| crystal | symmetry | system | functional | remark | result |
|---|---|---|---|---|---|
| LuCu6Ta7O22 | C2 | - | r2SCAN | - | shear modulus 86 GPa; E-modulus 226 GPa |
| Cu3Ag | P4/nmm, no. 129 | - | r2SCAN | - | V/N 12.9 Å³/atom |
| perovskite MnVO3 | Pnma | - | r2SCAN+U | - | calculated energy gap 0.42 eV |
| Zr6TiN6H2 | R3m | - | r2SCAN | - | K0 238 GPa |
| Ti2CO | R-3m, no. 166 | - | r2SCAN | - | net magnetic moment μ 0.00 Bohr magnetons per atom |
| Cu2B2Se3S | C2 | - | r2SCAN | - | r2SCAN phonon thermal conductivity in the a direction at 300 K from Boltzmann transport theory 7.51 W/(m·K); lattice contribution to the thermal conductivity along b at 300 K (Boltzmann transport, r2SCAN meta-GGA) 6.80 W/(m·K); c-axis lattice thermal conductivity at 300 K from the Boltzmann transport equation with r2SCAN 6.82 W/(m·K); phonon mean free path at 50% cumulative lattice thermal conductivity at 300 K (BTE, r2SCAN) 123.8 nm; isotropic average of the lattice thermal conductivity tensor at 300 K without isotopic disorder (phonon Boltzmann equation, r2SCAN meta-GGA) 7.19 W/(m·K); Γ_4ph/Γ_total of heat-carrying phonons at 300 K (r2SCAN, BTE) 6.3 % |
| silver niobium oxide | Pmc2_1, no. 26 | - | r2SCAN | - | K0 136 GPa |
| Fe4GeSe6 | P-4m2, no. 115 | - | r2SCAN | - | V/N 23.6 Å³/atom |
| Na2BeSe2 | P-4m2, no. 115 | - | r2SCAN | - | shear modulus 30 GPa; E-modulus 73 GPa |
| WRu3 | P6_3/mmc, no. 194 | - | r2SCAN | - | net magnetic moment μ 0.00 Bohr magnetons per atom |
| Be8BC3 | Pm-3m, no. 221 | - | r2SCAN | - | r2SCAN electron-phonon resistivity at 300 K in the lowest-resistivity direction 9.61 μΩ-cm; maximum-to-minimum directional resistivity ratio from the r²SCAN functional 1.00; ρph(77 K) from Ziman's formula with r2SCAN 0.08 μΩ-cm; temperature coefficient of the phonon-limited resistivity at 300 K 0.685 % per K; Drude relaxation time at 300 K (r2SCAN) 20.3 fs; ħω_p (r²SCAN) 5.01 eV |
| ordered NaBa0.75Sr0.25TiTaO6 | R3m, no. 160 | - | r2SCAN | - | r2SCAN high-frequency relative permittivity 5.17 |
| Ir2Sb3 | P63/mmc | (0001) surface | PBEsol | - | work function Φ 4.51 eV |
| Ruddlesden–Popper Ba3Zr2O7 | - | - | MPB, on r2SCAN with the gap of HSE06 | - | min. pitch of two adjacent waveguides operating at 532 nm 925 nm |
| RbCoMn2O6 | P-31m | - | r2SCAN+U | - | V/N 14.1 Å³/atom |
| KW2N4 | Pmm2, no. 25 | - | r2SCAN, from the optical spectrum | - | ωp,intra 1.51 eV |
| Re3CoOs | Amm2, no. 38 | - | r2SCAN | - | net magnetic moment μ 0.00 Bohr magnetons per atom |
| Ca5Sm2Ir | R-3m, no. 166 | - | r2SCAN | - | calculated density 3.71 g/cm³; density of states at the Fermi level 1.029 per eV per atom |
| Ba3Ru2O10 | P-1, no. 2 | - | r2SCAN | without scattering by spins | r2SCAN phonon thermal conductivity in the a direction at 300 K from Boltzmann transport theory 1.27 W/(m·K); lattice contribution to the thermal conductivity along b at 300 K (Boltzmann transport, r2SCAN meta-GGA) 1.46 W/(m·K); c-axis lattice thermal conductivity at 300 K from the Boltzmann transport equation with r2SCAN 1.43 W/(m·K); isotropic average of the lattice thermal conductivity tensor at 300 K without isotopic disorder (phonon Boltzmann equation, r2SCAN meta-GGA) 1.37 W/(m·K); lattice contribution to the thermal conductivity at 300 K, maximized over direction (Boltzmann equation, r2SCAN functional) 1.51 W/(m·K) |
| Ca3LaHfTa3O14 | R-3m, no. 166 | - | HSE06 | - | E_f -3.29 eV per atom |
| Ti3NbC4 | I4/mmm, no. 139 | - | r2SCAN | - | E_f -0.93 eV per atom |
| YbW4C4 | I4/m | (100) surface | r2SCAN | - | work function Φ 3.48 eV |
| Ba2SnSbO6 | I4/mmm, no. 139 | - | r2SCAN+rVV10 | - | net magnetic moment μ 0.00 Bohr magnetons per atom |
| Na3Sc3Zr2O6N2 | R-3m | - | r2SCAN+rVV10 | - | shear modulus 95 GPa; E-modulus 231 GPa |